First-principles data

Ca2MgCrN4 in Pmn21 by DFT (r2SCAN) (remark: without LO-TO splitting) => highest phonon wavenumber at q = 0 (without LO–TO splitting) 907 cm^-1
α-Zr₂N₂S, p-type transport by HSE06 + spin-orbit coupling => maximum S²σ/τ at 600 K for abs(S) ≥ 100 μV/K 8.4 ×10¹⁰ W/(m K² s), maximum S²σ/τ at 900 K for abs(S) ≥ 100 μV/K 18 ×10¹⁰ W/(m K² s)
Fe(AsF3)2(AsF6)2 in P21/c by r²SCAN+U+rVV10 and HSE06 => highest LO frequency of the IR-active modes 777 cm^-1
orthorhombic ScGe (scandium monogermanide) in Cmcm, temperature: 300 K by DFT (r2SCAN) => median mean free path (MFP) of heat-conducting phonons 39 nm, median group velocity of heat-carrying phonons 2.9 km s⁻¹, median lifetime of heat-carrying phonons 11 ps